## one Pt atom on unsupported monolayer h-BN with one missing N atom
RPBE on r2SCAN+rVV10 geometries results
remark: the same calculation in r2SCAN+rVV10 missed its lab check
adsorption energy at the most stable site, relative to the isolated atom (positive = bound): 6.20 eV
transition-state energy for penetration relative to the free atom: -2.06 eV
energy at the global minimum site vs. adatom on the pristine sheet: -5.17 eV
E_TS for penetration vs. adatom on the pristine sheet: -1.03 eV

## CuAl2 (copper dialuminide) (I4/mcm), pair of carbon and hydrogen interstitials, θ phase structure, 96-site supercell, 1.13 Å apart, sharing 2 host neighbours, C beside 4 Al, H beside 2 Al
RPBE on rescaled r2SCAN geometries results
remark: not checked against measurements
binding energy E_b (positive values indicate an attractive interaction): -0.561 eV

## single Sr atom on freestanding h-BN monolayer with a 21.8° tilt grain boundary of pentagon-heptagon (5-7) pairs containing B-B bonds
r2SCAN+rVV10 results
remark: this method missed its lab check
adsorption energy at the most stable site, relative to the isolated atom (positive = bound): 0.69 eV
transition-state energy for penetration relative to the free atom: 5.98 eV
formation energy at the most stable site, referenced to bulk Sr: 1.29 eV
transition-state energy for passing through the sheet, relative to bulk Sr: 7.96 eV
energy at the global minimum site vs. adatom on the pristine sheet: -0.46 eV
E_TS for penetration vs. adatom on the pristine sheet: 6.20 eV

## free-standing h-BN monolayer with one N vacancy and one Br atom on its surface, the relaxed defect's two sides differ, and one is called the upper
r2SCAN+rVV10 results
remark: barely checked against measurements
adsorption energy at the most favorable site (isolated-atom reference, positive if exothermic): 3.99 eV
energy relative to ½ Br2 (at its deepest site): -2.83 eV
energy relative to an adatom on the pristine sheet (at its deepest site): -3.47 eV

## Cu (copper) (Fm-3m), Ti-Cl complex formed by replacing two Cu atoms with one Ti and one Cl, 108-site supercell
PBEsol on rescaled r2SCAN geometries results
remark: the same calculation in r2SCAN missed its lab check on indium's pairs in Cu and Ag
E_bind for the most energetically favourable geometry found (positive if bound): 0.243 eV

## single Rh atom on freestanding 1H-MoSe2 monolayer with two adjacent Se column vacancies (four Se atoms missing)
HSE06+rVV10 on r2SCAN+rVV10 geometries results
remark: the same calculation in r2SCAN+rVV10 missed its lab check
adsorption energy at the most stable site, relative to the isolated atom (positive = bound): 4.99 eV
transition-state energy for penetration relative to the free atom: -4.66 eV
energy at the global minimum site vs. adatom on the pristine sheet: -2.56 eV
E_TS for penetration vs. adatom on the pristine sheet: -2.24 eV

## one Ir atom on free-standing graphene with a six-atom hole (one ring) whose 6 rim atoms are replaced by O
RPBE on r2SCAN+rVV10 geometries results
remark: the same calculation in r2SCAN+rVV10 missed its lab check; a lower state that displaces an atom of the sheet isn't counted
adsorption energy at the most stable site, relative to the isolated atom (positive = bound): 1.34 eV
energy at the global minimum site vs. adatom on the pristine sheet: -0.69 eV

## single Mo atom on free-standing monolayer 1H-MoS2 with one S of the top layer substituted by O
RPBE on r2SCAN+rVV10 geometries results
remark: the same calculation in r2SCAN+rVV10 missed its lab check
adsorption energy at the most stable site, relative to the isolated atom (positive = bound): 2.08 eV
transition-state energy for penetration relative to the free atom: 1.53 eV
energy at the global minimum site vs. adatom on the pristine sheet: -1.26 eV
E_TS for penetration vs. adatom on the pristine sheet: 2.35 eV

## one Al adatom on free-standing monolayer 1H-MoS2 with a 21.8° pentagon-heptagon tilt boundary containing Mo-Mo bonds
r2SCAN+rVV10 results
remark: this method missed its lab check
adsorption energy at the most stable site, relative to the isolated atom (positive = bound): 3.98 eV
formation energy at the most stable site, referenced to bulk Al: -0.25 eV
energy at the global minimum site vs. adatom on the pristine sheet: -2.41 eV

## one N atom on free-standing graphene with a single C vacancy
HSE06-D3(BJ) on r2SCAN+rVV10 geometries results
remark: barely checked against measurements
adsorption energy at the most favorable site (isolated-atom reference, positive if exothermic): 12.08 eV
energy relative to ½ N2 (at its deepest site): -7.21 eV
energy relative to an adatom on the pristine sheet (at its deepest site): -11.67 eV

## single Sb atom on freestanding h-BN monolayer with a 21.8° tilt grain boundary of pentagon-heptagon (5-7) pairs containing N-N bonds
RPBE on r2SCAN+rVV10 geometries results
remark: the same calculation in r2SCAN+rVV10 missed its lab check
adsorption energy at the most stable site, relative to the isolated atom (positive = bound): 0.77 eV
transition-state energy for penetration relative to the free atom: 2.94 eV
energy at the global minimum site vs. adatom on the pristine sheet: -0.89 eV
E_TS for penetration vs. adatom on the pristine sheet: 2.83 eV

## single Li adatom on a free-standing pristine GaS monolayer
r2SCAN+rVV10 results
remark: this method missed its lab check
adsorption energy at the most stable site, relative to the isolated atom (positive = bound): 1.19 eV
transition-state energy for penetration relative to the free atom: -0.03 eV
formation energy at the most stable site, referenced to bulk Li: 0.43 eV
transition-state energy for passing through the sheet, relative to bulk Li: 1.58 eV

## one W atom on free-standing monolayer 1H-MoS2 with one S vacancy in the top face, under 2% biaxial tensile strain
RPBE on r2SCAN+rVV10 geometries results
remark: the same calculation in r2SCAN+rVV10 missed its lab check
adsorption energy at the most stable site, relative to the isolated atom (positive = bound): 4.21 eV
transition-state energy for penetration relative to the free atom: -1.73 eV
energy at the global minimum site vs. adatom on the pristine sheet: -0.75 eV
E_TS for penetration vs. adatom on the pristine sheet: 1.73 eV

## single Ru atom on freestanding 1H-WS2 monolayer with two adjacent S column vacancies (four S atoms missing)
r2SCAN+rVV10 results
remark: this method missed its lab check
adsorption energy at the most stable site, relative to the isolated atom (positive = bound): 5.00 eV
transition-state energy for penetration relative to the free atom: -3.07 eV
formation energy at the most stable site, referenced to bulk Ru: 1.67 eV
transition-state energy for passing through the sheet, relative to bulk Ru: 3.60 eV
energy at the global minimum site vs. adatom on the pristine sheet: -2.47 eV
E_TS for penetration vs. adatom on the pristine sheet: -0.54 eV

## single Y atom on freestanding 1H-MoS2 monolayer with one S vacancy in the top S layer
r2SCAN+rVV10 results
remark: this method missed its lab check
adsorption energy at the most stable site, relative to the isolated atom (positive = bound): 6.02 eV
transition-state energy for penetration relative to the free atom: 0.99 eV
formation energy at the most stable site, referenced to bulk Y: -1.69 eV
transition-state energy for passing through the sheet, relative to bulk Y: 5.32 eV
energy at the global minimum site vs. adatom on the pristine sheet: -3.38 eV
E_TS for penetration vs. adatom on the pristine sheet: 3.63 eV

## lone indium adatom on suspended monolayer graphene with a subnanometre one-ring pore (six C atoms removed) whose 6 edge atoms are each capped by one hydrogen atom
rev-vdW-DF2 on r2SCAN+rVV10 geometries results
remark: the same calculation in r2SCAN+rVV10 missed its lab check
adsorption energy at the most stable site, relative to the isolated atom (positive = bound): 1.05 eV
transition-state energy for penetration relative to the free atom: 1.24 eV
energy at the global minimum site vs. adatom on the pristine sheet: -0.11 eV
E_TS for penetration vs. adatom on the pristine sheet: 2.18 eV

## single Co atom on freestanding 1H-WSe2 monolayer with two adjacent Se column vacancies (four Se atoms missing)
HSE06+rVV10 on r2SCAN+rVV10 geometries results
remark: the same calculation in r2SCAN+rVV10 missed its lab check
adsorption energy at the most stable site, relative to the isolated atom (positive = bound): 3.45 eV
transition-state energy for penetration relative to the free atom: -2.20 eV
energy at the global minimum site vs. adatom on the pristine sheet: -2.66 eV
E_TS for penetration vs. adatom on the pristine sheet: -1.41 eV

## one Re atom on a free-standing pristine HfS2 monolayer with the octahedral 1T structure
RPBE on r2SCAN+rVV10 geometries results
remark: the same calculation in r2SCAN+rVV10 missed its lab check; may not be converged; a second code binds it more weakly
adsorption energy at the most stable site, relative to the isolated atom (positive = bound): 3.30 eV
transition-state energy for penetration relative to the free atom: -1.64 eV

## Rh (rhodium) (Fm-3m), C_i–C_i defect pair, 108-site supercell
RPBE on rescaled r2SCAN geometries results
remark: not checked against measurements
E_bind for the most energetically favourable geometry found (positive if bound): -0.020 eV

## Al (aluminum) (Fm-3m), F-N complex (off-center substitutional F at the Al site, interstitial N), 108-site supercell, 2.69 Å apart, sharing 1 host neighbour, F beside 3 Al, N beside 4 Al
RPBE on rescaled r2SCAN geometries results
remark: not checked against measurements; takes r2SCAN's k-mesh correction, which is too large for this functional; may include binding to the vacancy beside F; the interaction reaches far, so further shells and periodic images may matter
binding energy E_b (positive values indicate an attractive interaction): 0.334 eV

## Ir (Fm-3m), N-O pair (interstitial N and O off-centre on a vacant Ir site), 108-site supercell
DFT-r2SCAN results
remark: not checked against measurements; may include binding to the vacancy beside O; the interaction reaches far, so further shells and periodic images may matter
E_bind for the most energetically favourable geometry found (positive if bound): 0.812 eV

## one K atom on free-standing monolayer 1H-WSe2 with a vacancy of one W and three of its Se neighbours (cut from the upper face)
RPBE on r2SCAN+rVV10 geometries results
remark: the same calculation in r2SCAN+rVV10 missed its lab check
adsorption energy at the most stable site, relative to the isolated atom (positive = bound): 2.01 eV
transition-state energy for penetration relative to the free atom: 0.47 eV
energy at the global minimum site vs. adatom on the pristine sheet: -1.55 eV
E_TS for penetration vs. adatom on the pristine sheet: 0.93 eV

## isolated Pt atom on suspended pristine graphene
rev-vdW-DF2 on r2SCAN+rVV10 geometries results
remark: the same calculation in r2SCAN+rVV10 missed its lab check
adsorption energy at the most stable site, relative to the isolated atom (positive = bound): 1.86 eV
transition-state energy for penetration relative to the free atom: 6.80 eV

## single W atom on freestanding 1H-MoSe2 monolayer with two adjacent Se column vacancies (four Se atoms missing)
HSE06+rVV10 on r2SCAN+rVV10 geometries results
remark: the same calculation in r2SCAN+rVV10 missed its lab check; a lower state that displaces an atom of the sheet isn't counted
adsorption energy at the most stable site, relative to the isolated atom (positive = bound): 6.64 eV
energy at the global minimum site vs. adatom on the pristine sheet: -5.08 eV

## single Fe atom on freestanding 1H-MoS2 monolayer with one S vacancy in the top S layer
RPBE on r2SCAN+rVV10 geometries results
remark: the same calculation in r2SCAN+rVV10 missed its lab check
adsorption energy at the most stable site, relative to the isolated atom (positive = bound): 2.96 eV
transition-state energy for penetration relative to the free atom: 0.35 eV
energy at the global minimum site vs. adatom on the pristine sheet: -1.39 eV
E_TS for penetration vs. adatom on the pristine sheet: 1.92 eV

## one Ag atom on free-standing graphene with a single C vacancy whose 3 rim atoms are replaced by N
rev-vdW-DF2 on r2SCAN+rVV10 geometries results
remark: the same calculation in r2SCAN+rVV10 missed its lab check
adsorption energy at the most stable site, relative to the isolated atom (positive = bound): 1.96 eV
transition-state energy for penetration relative to the free atom: 2.31 eV
energy at the global minimum site vs. adatom on the pristine sheet: -1.80 eV
E_TS for penetration vs. adatom on the pristine sheet: 2.47 eV

## one Pd atom on a free-standing pristine SnS2 monolayer with the octahedral 1T structure
HSE06+rVV10 on r2SCAN+rVV10 geometries results
remark: the same calculation in r2SCAN+rVV10 missed its lab check
adsorption energy at the most stable site, relative to the isolated atom (positive = bound): 3.05 eV
transition-state energy for penetration relative to the free atom: -0.96 eV

## one Zn atom on free-standing monolayer 1H-WSe2 with one W vacancy
RPBE on r2SCAN+rVV10 geometries results
remark: the same calculation in r2SCAN+rVV10 missed its lab check
adsorption energy at the most stable site, relative to the isolated atom (positive = bound): 1.73 eV
energy at the global minimum site vs. adatom on the pristine sheet: -1.85 eV

## one Y atom on free-standing graphene with a single C vacancy
RPBE on r2SCAN+rVV10 geometries results
remark: the same calculation in r2SCAN+rVV10 missed its lab check
adsorption energy at the most stable site, relative to the isolated atom (positive = bound): 5.68 eV
transition-state energy for penetration relative to the free atom: -0.54 eV
energy at the global minimum site vs. adatom on the pristine sheet: -4.73 eV
E_TS for penetration vs. adatom on the pristine sheet: 0.41 eV

## one Bi atom on free-standing monolayer 1H-MoS2 with Re in place of one Mo
HSE06+rVV10 on r2SCAN+rVV10 geometries results
remark: the same calculation in r2SCAN+rVV10 missed its lab check
adsorption energy at the most stable site, relative to the isolated atom (positive = bound): 0.38 eV
transition-state energy for penetration relative to the free atom: 5.60 eV
energy at the global minimum site vs. adatom on the pristine sheet: -0.01 eV
E_TS for penetration vs. adatom on the pristine sheet: 5.97 eV

## single potassium adatom on an unsupported perfect monolayer of h-BN
rev-vdW-DF2 on r2SCAN+rVV10 geometries results
remark: the same calculation in r2SCAN+rVV10 missed its lab check
adsorption energy at the most stable site, relative to the isolated atom (positive = bound): 0.22 eV
transition-state energy for penetration relative to the free atom: 10.60 eV

## single Rh atom on free-standing graphene with a V4 pore formed by removing a C atom together with its three nearest neighbours, 6 rim atoms each capped by one H
RPBE on r2SCAN+rVV10 geometries results
remark: the same calculation in r2SCAN+rVV10 missed its lab check; a lower state that displaces an atom of the sheet isn't counted
adsorption energy at the most stable site, relative to the isolated atom (positive = bound): 2.35 eV
energy at the global minimum site vs. adatom on the pristine sheet: -1.45 eV